Calculated properties

β-SrCN2, external pressure of 8 GPa / PBEsol / hole conductivity effective mass (directional harmonic mean) 0.769 m₀
MgSn2GeO4 (I4mm) / r2SCAN+rVV10 (remark: doubtful) / hole conductivity effective mass (directional harmonic mean) 1.404 m₀
Zn3SeTe2 (P63mc) / AM05 / hole conductivity effective mass (directional harmonic mean) 0.236 m₀
ordered In0.5Al0.25Ga0.25Sb0.25As0.75 (Cm) / r2SCAN / hole conductivity effective mass (directional harmonic mean) 0.101 m₀
Cd2GeO4 (I-42m) / OFR2 / hole conductivity effective mass (directional harmonic mean) 2.249 m₀
BaSrZr2O6 (I-42m) / vdW-DF3-opt1 (remark: doubtful) / hole conductivity effective mass (directional harmonic mean) 2.678 m₀
Rb3K3Hg3Te2Se (Imm2) / BEEF-vdW (remark: doubtful) / hole conductivity effective mass (directional harmonic mean) 0.829 m₀
K3NbO4 (Imm2) / PBEsol (remark: doubtful) / hole conductivity effective mass (directional harmonic mean) 3.735 m₀
ordered LuI0.5Cl0.5Br2 (P1) / optB88-vdW (remark: doubtful) / hole conductivity effective mass (directional harmonic mean) 1.743 m₀
Rb3HCl2 (P-3m1) / LDA / hole conductivity effective mass (directional harmonic mean) 6.271 m₀
HgZn5S3Se3 (P3m1) / WC / hole conductivity effective mass (directional harmonic mean) 0.301 m₀
AgFe2IO6 (R3) / HISS (remark: doubtful) / hole conductivity effective mass (directional harmonic mean) 3.331 m₀
KInS2 (I-4m2) / AK13 / hole conductivity effective mass (directional harmonic mean) 1.799 m₀
ordered GaP0.6Sb0.4 (I-4m2) / r2SCAN / hole conductivity effective mass (directional harmonic mean) 0.157 m₀
KNaAl2Po3Te (C2) / r2SCAN / hole conductivity effective mass (directional harmonic mean) 0.497 m₀ / highest Gamma-point phonon wavenumber of the calculated cell 317.6 1/cm / formation energy referenced to the Fmm2 phases of Na2Al2Po3Te and K2Al2Po3Te 6.217 meV/atom
CuScCl4 (I-4) / LDA (remark: doubtful) / hole conductivity effective mass (directional harmonic mean) 3.923 m₀
ScIn2N3 (P-3m1) / TASK / hole conductivity effective mass (directional harmonic mean) 0.376 m₀
La3CuO6 (P2/m) / AM05 / hole conductivity effective mass (directional harmonic mean) 2.445 m₀
LiLaS2 (R3m) / TASK / hole conductivity effective mass (directional harmonic mean) 0.920 m₀
ZnSiPSb (I212121) / r2SCAN / hole conductivity effective mass (directional harmonic mean) 0.190 m₀ / highest Gamma-point phonon wavenumber of the calculated cell 423.9 1/cm
TaNb2S6H3 (Cm) / r2SCAN+D3(BJ)+SOC / hole conductivity effective mass (directional harmonic mean) 0.883 m₀
ordered Cd0.5Hg0.5Se0.25Te0.75 (R3m) / HSE06 (remark: doubtful: the gap is so narrow that the bands may be inverted) / hole conductivity effective mass (directional harmonic mean) 0.084 m₀
ScSeF (P63/mmc) / LDA / hole conductivity effective mass (directional harmonic mean) 0.398 m₀ / Hill shear modulus 60.47 GPa / modulus of elasticity (Hill average) 155.2 GPa / C11 207.4 GPa / C12 115.0 GPa
RbAlSe2 (I4/mcm) / optB88-vdW / hole conductivity effective mass (directional harmonic mean) 0.652 m₀